hexagonal molybdenum monocarbide (P-6m2), Al in solid solution, rich limits set by the pure elements or spontaneous vacancies, ignoring other compounds
functional: r2SCAN meta-GGA
remark: not checked against measurements
Mo-rich equilibrium activation enthalpy of interstitial diffusion, with its most stable site as the zero of energy: 4.76 eV
C-rich equilibrium activation enthalpy of interstitial diffusion, with its most stable site as the zero of energy: 5.19 eV

cubic cobalt disilicide (Fm-3m), interstitial W (W_i) diffusion
functional: RPBE on r2SCAN geometries
remark: not checked against measurements
migration barrier in all three dimensions: 2.92 eV
dissolution energy of W at the rate-limiting saddle point (reference: bulk tungsten): 3.66 eV

ZrN (Fm-3m), interstitial Cl, Cl takes a site of N and pushes that atom out, under 1 bar each of HCl and H2, if no compound forms
functional: r2SCAN meta-GGA
remark: not checked against measurements; the small cell strains the interstitial, raising its energy
log10 of the equilibrium concentration of dissolved Cl in atoms per host atom at 100 °C: -104.4
log10 of the equilibrium concentration of dissolved Cl in atoms per host atom at 400 °C: -60.0
log10 of the equilibrium concentration of dissolved Cl in atoms per host atom at 800 °C: -39.3

gaseous W(SiH3O)(OH)Cl2
functional: PBE0-D3(BJ)//ωB97X-D3(BJ)
remark: strong spin-orbit coupling is left out
spin-state splitting (singlet minus triplet): 27.6 kJ mol⁻¹